Calculated properties

## TiSi2 (No. 62)
r2SCAN results
reflectance (450 nm): 52 %
reflectance (550 nm): 53 %
reflectance (633 nm): 55 %
reflectance (650 nm): 56 %

## C10H6N2O2 (No. 2)
r2SCAN+rVV10 shifted to the HSE06 gap results
refractive index at long wavelengths: 1.95
electronic permittivity: 3.79
refractive index at 589 nm: 2.17
birefringence at long wavelengths: 0.758
birefringence at 589 nm: 1.202
onset of direct absorption at 1 per μm: 2.69 eV

## In5NiSc (No. 123)
r2SCAN results
shear modulus: 24.8 GPa
Young's modulus: 66.9 GPa
Poisson ratio: 0.35
density: 7.58 g/cm³
hydrostatic bulk modulus: 74.5 GPa
universal anisotropy index: 1.3

## Ba2NdUO6 (C2/m)
r2SCAN+U results
mean electron effective mass: 2.60 m_e